{"compound": "amorphous In-Zn oxide (In:Zn = 1:5)", "system": "Zn atom (bonded to 4 O; 3.83 Å from the defect) at an O vacancy (charge 0; the missing O was bonded to 4 Zn; nearest metals Zn at 1.4 Å, Zn at 1.7 Å, Zn at 2.1 Å, Zn at 2.5 Å and Zn at 3.6 Å)", "method": "HSE06 on r2SCAN geometries", "remark": "such values missed their lab check; a learned potential made the glass; the sign means little, as η is near 1", "⁶⁷Zn NMR quadrupolar coupling parameter C_Q [MHz]": 20.9}
{"compound": "amorphous SiO2 surface with an OH density of 4.1 nm⁻²", "system": "reaction O-H* + SiH2I2 → O-SiHI2* + H2, in-plane cell area 1.45 nm², pressure of the gas 10 Pa", "method": "transition-state theory on rev-vdW-DF2//r2SCAN+rVV10", "remark": "this method missed its lab check on sticking probabilities; one patch of a glass that a learned potential made; the slab has a lower form; with estimated vibrations", "log k (base 10, k in s⁻¹) for the surface reaction from the adsorbed state at 250 °C": -0.7}
{"compound": "OsSi", "space_group": "Pm-3m", "system": "Os vacancy", "method": "r2SCAN + transition-state theory with r2SCAN vibrations", "remark": "this method missed its lab check on diffusion in compounds; uses lower magnetic states in which it wasn't relaxed; an unusually small prefactor, for which the harmonic approximation is untested", "lg D of the migrating defect, D in cm² s⁻¹, 300 °C": -43.8}
{"compound": "wurtzite AlN with Mg on 12.5% of the cation sites and Zr on 12.5% of the cation sites", "system": "stress-free, one quasi-random Al36Mg6Zr6N48 cell", "method": "r2SCAN+rVV10", "static dielectric constant perpendicular to c at fixed strain": 9.00, "ε_33^S (static)": 12.75}
{"compound": "Mo(110)-(2×1) with 0.5 ML of O in threefold hollow sites", "system": "C atom (bonded to H and 2 C; one of 2 alike) of intact adsorbed thiophene, surface concentration Γ = 0.89 nm⁻²", "method": "r2SCAN+rVV10", "d(C–H) [angstrom]": 1.08, "d_min(C–C) [angstrom]": 1.36, "C-C bond length (max) [angstrom]": 1.42, "height above the topmost non-hydrogen atom of the adsorbate-free surface [angstrom]": 2.9}
{"compound": "gaseous BiMe3", "system": "name: trimethylbismuth", "method": "ωB97X-D3(BJ)", "distance from the bismuth centre to a ligand carbon atom [angstrom]": 2.230, "C–Bi–C angle [deg]": 93}
{"compound": "polar o-phase (Pca21) HfO2 (010) film with 3 layers of metal ions and vacuum on both sides", "system": "polar axis [001], no adsorbates", "method": "PBEsol on r2SCAN+rVV10 geometries", "remark": "not checked against measurements; it may have no barrier to the lower form; only metastable", "E_surf (mean of both faces) [J/m^2]": 2.27, "relative energy with the bulk monoclinic (P21/c) phase set to zero [meV per cation]": 1300.9, "absolute electrostatic potential energy difference between the vacuum regions on either side of the slab [eV]": 0.26}
{"compound": "the gas-phase dissociative ionization e⁻ + SnMeI2 → SnMeI⁺ + I + 2 e⁻", "method": "ωB97M-V//ωB97X-D3(BJ)", "remark": "not checked against measurements", "thermochemical threshold E_th(0 K) [eV]": 9.62}
{"compound": "reaction Si(GeH3)(SiH3)2-H + F⁻ (Si-H cleavage, aqueous, SiGe cluster model)", "system": "with 3 extra explicit water molecules and 1 M etchant, via an associative route", "method": "PBE0-D3(BJ)/SMD//B3LYP-D4", "remark": "this method missed its lab check; the change with temperature is unreliable", "log10 of the per-bond transition state theory rate in s⁻¹ at 80 °C in 1 M etchant": -7.2}
{"compound": "O2_i molecule in a-In-Ga-Zn-O at an In:Ga:Zn atomic ratio of 2:1:1", "system": "site bordering a void, geometry at charge 0: spin-triplet O2, both O atoms without metal bonds", "method": "HSE06", "remark": "a learned potential made the glass; not checked against measurements, and a related check on crystals missed; one site in one model", "effective correlation energy U [eV]": 0.45}
{"compound": "InGaZnO4 (amorphous, low density, 5.24 g/cm³)", "system": "O atom (neighbours Ga at 1.90 Å (which has 4 O), Ga at 1.93 Å (5 O), In at 2.06 Å (4 O); 2.32 Å from the defect) at an O vacancy (charge +2; the missing O was bonded to 1 In, 1 Ga and 1 Zn; nearest metals Ga at 2.1 Å, In at 2.4 Å, Zn at 2.4 Å, Zn at 2.8 Å and In at 3.2 Å)", "method": "LAK on r2SCAN geometries", "remark": "such values missed their lab check; a learned potential made the glass", "oxygen-17 quadrupolar coupling C_Q [MHz]": 5.87, "asymmetry η_Q of the quadrupole coupling tensor": 0.09}
{"compound": "AlCl3 adsorbed on GaN(0001), with OH on three in four of the top Ga atoms and H2O on the rest", "system": "coverage 0.95 per nm², intact", "method": "ωB97M-V//r2SCAN+rVV10", "remark": "not checked against measurements; the slab has an unscreened polarization field; counts from the monomer, though the vapour can be largely dimers; the surface is metastable, as it has a lower form; a bond of the surface opens", "adsorption energy (negative if bound) [eV]": -2.93}
{"compound": "atomic O adsorbed on fluorinated MgO(111), with 13.1 bridging F per nm²", "system": "at an adsorbate coverage of 1.09 per square nanometre", "method": "r2SCAN+rVV10", "remark": "a bond of the surface opens", "E_def,surf [eV]": 3.38, "adsorbate-surface interaction energy relative to the deformed fragments [eV]": -3.90, "dispersion component of the adsorption energy from the nonlocal correlation functional [eV]": -0.09, "change in vibrational zero-point energy (ZPE) due to adsorption [eV]": 0.11, "maximum harmonic frequency of the adsorbate [cm^-1]": 1121}
{"compound": "solid Sn(C7H11N2)2 (C7H11N2 has SMILES CN(C)Cc1ccc[n-]1)", "system": "P21/c phase, molecular solid, 4 formula units in each primitive cell", "method": "rev-vdW-DF2", "density [g/cc]": 1.576, "lattice parameter (unique axis) [angstrom]": 11.305}
{"compound": "Ru", "space_group": "P63/mmc", "system": "free-standing 0.64 nm thick (0001) film, 3 atomic layers, 300 K, current along [1-100]", "method": "r2SCAN", "remark": "not checked against measurements", "ballistic Landauer conductance per width [G₀/nm]": 13.2, "ballistic conductance per unit cross-sectional area [×10¹⁵ S/m²]": 1.59, "(G_bal/A)/(G_bal/A)_bulk": 1.13, "electrical conductivity normalized to the bulk value for the same constant relaxation time": 0.967}
{"compound": "gaseous GaCpMe⁻", "system": "singlet, rearranged, anion of: (cyclopentadienyl)(methyl)gallium", "method": "ωB97X-D3(BJ)", "stockholder (Hirshfeld) charge on Ga [e]": 0.02}
{"compound": "rhombohedral aluminum trifluoride", "system": "B(Al) center", "method": "HSE06", "closest boron–fluorine distance, charge state -1 [angstrom]": 1.46, "B off-site displacement, q = -1 [angstrom]": 0.58}
{"compound": "amorphous In-Ga-Zn oxide (In:Ga:Zn = 1:1:2)", "system": "O atom (bonded to 1 Ga and 2 Zn; 3.18 Å from the defect) at an O vacancy (charge 0; the missing O was bonded to 1 In, 1 Ga and 2 Zn; nearest metals Zn at 1.6 Å, In at 1.9 Å, Zn at 2.3 Å, Ga at 2.5 Å and Zn at 3.2 Å)", "method": "HSE06 on r2SCAN geometries", "remark": "such values missed their lab check; a learned potential made the glass; it may ionize in a larger cell; includes a lasting rearrangement of the glass", "oxygen-17 quadrupolar coupling C_Q [MHz]": 6.07}
{"compound": "Si(100)-(2×1):H with one H per dimer atom", "system": "reaction hexyne → C6H10* (in which the surface's Si-Si bond parts; hexyne = 3-hexyne), in-plane cell area 1.18 nm², pressure of the gas 10 Pa", "method": "transition-state theory on HSE06-D3(BJ)//r2SCAN+rVV10", "remark": "r2SCAN+rVV10 missed its lab check on sticking probabilities; with estimated vibrations", "log k (base 10, k in s⁻¹) for the surface reaction from the adsorbed state at 250 °C": -6.4}
{"compound": "hydroxylated α-Al2O3(0001) surface (15.3 bridging OH nm⁻²)", "system": "reaction O-H* + O-GaMe2* → (O)2GaMe* + CH4 (later ligand exchange; following O-H* + GaMe3 → O-GaMe2* + CH4; the grafted Ga is bonded to one O and one OH of the surface), slab model with a 1.37 nm² lateral cell", "method": "transition-state theory on HSE06-D3(BJ)//r2SCAN+rVV10", "remark": "r2SCAN+rVV10 missed its lab check on barriers", "log10[k(100 °C)/s⁻¹]": -3.7, "log10[k(200 °C)/s⁻¹]": -0.1, "log10[k(300 °C)/s⁻¹]": 2.2, "log10[k(400 °C)/s⁻¹]": 3.9}
{"compound": "AlN(0001) with its top Al layer fully capped by NH2 and NH3 in a 3:1 ratio", "system": "B atom (bonded to 3 F, and to N of the surface) of intact adsorbed BF3, surface concentration Γ = 1.00 nm⁻²", "method": "r2SCAN on r2SCAN+rVV10 geometries", "remark": "the slab has an unscreened polarization field", "Bader charge on B in the ground state [e]": 2.43, "Q_Bader of B (final state, incl. core-hole charge) [e]": 2.11, "number of electrons gained by the adsorbate on core-hole formation from Bader analysis, which overestimates the charge transfer": 0.62}
{"compound": "zinc-blende indium(III) phosphide", "system": "Mg(In) center, at the chemical-potential limit giving the lowest formation energy, Δμ(Mg) = -1.23 eV, Δμ(In) = -0.52 eV (elemental references)", "method": "r2SCAN+rVV10 with HSE06 band edges + a hydrogenic model with r2SCAN's band mass", "remark": "not checked against measurements", "defect formation energy ΔH_D,q (q = 0, E_F = E_V) [eV]": 1.20}
{"compound": "bare (110) face of copper", "system": "inhibitor layer of aniline (bound by aniline → C6H6N* + ½ H2), 1.08 nm² of surface per supercell", "method": "RPBE//r2SCAN+rVV10", "remark": "r2SCAN+rVV10 missed its lab check on layers' densities and losses", "saturation coverage, until sites run out or further molecules gain over 0.9 eV less than the first [molecules per nm²]": 3.7}
{"compound": "amorphous mixed oxide of indium, gallium and zinc in the atomic proportions 5:1:6", "system": "O atom (bonded to 3 In and 1 Zn at 2.01 to 2.29 Å), defect-free quenched configuration #2", "method": "HSE06 on r2SCAN geometries", "remark": "such values missed their lab check; a learned potential made the glass", "oxygen-17 quadrupolar coupling C_Q [MHz]": 2.13}
{"compound": "gas-phase dissociation RuMeF2⁻ → RuMeF + F⁻", "method": "ωB97M-V//ωB97X-D3(BJ)", "remark": "not checked against measurements", "dissociation energy at 0 K [eV]": 3.28}
{"compound": "elementary step Al(CH3)2Cl2* + RuCl3* → Ru(CH3)Cl3* + Al(CH3)Cl2* on Al-terminated RuAl(100)", "method": "optB88-vdW//rev-vdW-DF2", "remark": "the same calculation in rev-vdW-DF2 missed its lab check; a bond is so stretched that an adsorbate may be little more than its pieces; the barrier may be far too high, as the path may not begin at the reactant's lowest pose; only an estimate, as no saddle converged", "activation energy E_a (reference: reactants adsorbed separately) [eV]": 0.98}
{"compound": "solid Ti(C5H5)2(OMe)Cl", "system": "molecular lattice, primitive orthorhombic, sp. gr. Pbca, Z = 8", "method": "rev-vdW-DF2", "density [g/cc]": 1.568, "shortest lattice parameter [angstrom]": 11.367, "median of the three unit-cell edge lengths [angstrom]": 12.439, "max(a, b, c) [angstrom]": 14.649}
{"compound": "an O vacancy near the interface of amorphous HfO2 on amorphous InGaZnO4", "system": "2.4 Å into the amorphous InGaZnO4 from interface 1, at a site bonded to 1 Ga + 2 In + 1 Zn", "method": "r2SCAN", "remark": "one site in one model; one charge is only metastable; includes a wider rearrangement of the stack; not converged with the cell's size; a lower structure may be missing; the same calculation in HSE06 missed its lab check", "E_t − E_v (+2/+1), a-InGaZnO4 [eV]": 2.54}
{"compound": "surface step MoF5* + H* ⟶ MoF4* + HF* on Mo3Si(110) terminated by Si", "method": "rev-vdW-DF2", "remark": "a lower path, on which other bonds change too, may exist", "Mo-F separation at the saddle point for the dissociating bond [angstrom]": 2.19, "forming F-H bond distance at the TS [angstrom]": 1.19, "magnitude of the imaginary frequency at the transition state in the rigid-slab approximation [cm^-1]": 930, "net Bader charge of the adsorbate at the transition state [e]": -2.00, "change in forward activation energy on including zero-point energy [eV]": -0.12}
{"compound": "β-silicon nitride", "space_group": "P63/m", "system": "Pt(Si) center, charge -3, spin 1/2, about C1 symmetry, nucleus: N with 3 Si at 1.72 to 1.77 Å, 4.77 Å from the atom with the most spin", "method": "HSE06", "p-orbital spin population in the atom's PAW sphere [electrons]": 0.008}
{"compound": "reaction Al(MeCp)(CH3)* → Al(CH3)* + (MeCp)* on Al/Sc-terminated Al3Sc(111)", "method": "harmonic transition-state theory on rev-vdW-DF2", "remark": "this method missed its lab check on barriers; the saddle has no imaginary mode on a rigid slab", "log10 of the forward rate constant in s⁻¹ at 200 °C": 11.5, "log10 of the forward rate constant in s⁻¹ at 300 °C": 11.7, "log10 of the forward rate constant in s⁻¹ at 400 °C": 11.9, "log10 of the backward rate constant in site⁻¹ s⁻¹ at 300 °C and unit coverages": 4.0}
{"compound": "gaseous OsCl", "system": "name: osmium monochloride", "method": "binary-encounter-Bethe (BEB) theory on Hartree-Fock orbitals with an ωB97M-V threshold", "remark": "not checked against measurements; its ionization threshold is unsure; Hartree-Fock's electronic state may differ from DFT's", "maximum total electron-impact ionization cross section [Å²]": 9.01, "electron energy at the ionization cross section maximum [eV]": 68}